{"formula": "NaMgF₃(010)/hexagonal MoS₂(0001) heterojunction", "xc": "r²SCAN+rVV10 with HSE06 band edges", "valence band step from MoS₂ to NaMgF₃ [eV]": -4.01, "conduction band step from MoS₂ to NaMgF₃ [eV]": 4.15}
{"formula": "film of hexagonal C(0001) on PbTi₃O₇(001)", "xc": "r²SCAN+rVV10 with HSE06 band edges", "remark": "this method failed a lab check: a barrier's change between two metals on one substrate", "n-type barrier height [eV]": 0.88, "p-type barrier height [eV]": 2.41}
{"formula": "CuBr(110) with a Ta₂Se(001) overlayer", "xc": "r²SCAN+rVV10", "shortest nearest-neighbour distance across the interface [Å]": 2.51, "interface dipole (ID) [eV]": -0.73}
{"formula": "TbPO₄(110) with a BaSe(100) overlayer", "xc": "r²SCAN+rVV10", "W_sep [J m-2]": 0.43, "shortest nearest-neighbour distance across the interface [Å]": 2.81, "interface dipole (ID) [eV]": -0.97}
{"formula": "interface between Zr₅Ge₃ and 3C-SiC(110)", "xc": "r2SCAN", "areal energy density of the interface [J m-2]": 1.89}
{"formula": "interface between TiIr₃ and 4H-SiC(000-1)", "xc": "r²SCAN with HSE06 band edges", "remark": "this method failed its lab check", "n-type barrier height [eV]": 1.66, "p-type barrier height [eV]": 1.48}
{"formula": "interface between ZrRuSi and GaN(10-10)", "xc": "r²SCAN with HSE06 band edges", "remark": "this method failed its lab check", "n-type barrier height [eV]": 1.16, "p-type barrier height [eV]": 2.00}
{"formula": "HfSe₃/GaSe van der Waals heterostructure", "xc": "r²SCAN+rVV10", "interfacial binding energy (Eb) [meV/Å²]": 14.34, "d_int [Å]": 3.556, "interfacial dipole shift [eV]": -0.029}